Computed values

Pd3Ir (P63/mmc) | PET-OMat-S (machine-learned potential) (remark: without LO-TO splitting) | highest Γ-point phonon frequency 222 cm⁻¹
BaTlO6I (P312) | GGA-PBEsol (remark: without LO-TO splitting) | highest Γ-point phonon frequency 669 cm⁻¹
TaWCo4 (P-3m1, no. 164) | GGA-PBEsol (remark: without LO-TO splitting) | highest Γ-point phonon frequency 402 cm⁻¹
Zr2BP (Cmcm, no. 63) | GGA-PBEsol (remark: without LO-TO splitting) | highest Γ-point phonon frequency 495 cm⁻¹
BaV2SnO6 (P4/mmm, no. 123) | SevenNet-0 (machine-learned potential) (remark: without LO-TO splitting) | highest Γ-point phonon frequency 618 cm⁻¹
Sn3GeSi8 (Cm) | PET-OMat-S (machine-learned potential) (remark: without LO-TO splitting) | highest Γ-point phonon frequency 441 cm⁻¹
Zr2CoAs2 (P63/mmc, no. 194) | PET-OMat-S (machine-learned potential) (remark: without LO-TO splitting) | highest Γ-point phonon frequency 302 cm⁻¹
PbHgSSe (P3m1, no. 156) | r2SCAN meta-GGA (remark: without LO-TO splitting) | highest Γ-point phonon frequency 193 cm⁻¹
MgCdZn3Se5 (Imm2, no. 44) | PET-MAD-S 1.6 (machine-learned potential) (remark: without LO-TO splitting) | highest Γ-point phonon frequency 330 cm⁻¹
CoV3P4 (Pm) | PET-OMat-S (machine-learned potential) (remark: without LO-TO splitting) | highest Γ-point phonon frequency 430 cm⁻¹
Fe3Pt2PdNi6 (Pmm2) | MACE-MPA-0 (machine-learned potential) (remark: without LO-TO splitting) | highest Γ-point phonon frequency 249 cm⁻¹
SiNi3Ge2 (P3m1, no. 156) | PET-OMat-S (machine-learned potential) (remark: without LO-TO splitting) | highest Γ-point phonon frequency 325 cm⁻¹